First-principles data

transition-state theory on ωB97M-V//r2SCAN+rVV10 predicts that the reaction O-H* + HfCl4 → O-HfCl3* + HCl at a full inhibitor layer of butanethiol (bound by BuSH + OH* → C4H9S* + H2O; 3.8 per nm²) on OH-covered m-HfO2(-111) (terminal hydroxyls: 2.3 nm⁻², bridging hydroxyls: 2.3 nm⁻²) (1.31 nm² slab cell, gas phase at 10 Pa) (remark: not checked against measurements; from a constrained structure, not a true saddle; the true top may be higher; with estimated vibrations) has a log10 of the surface reaction rate constant relative to the adsorbed state, k in s⁻¹, T = 250 °C of -3.0.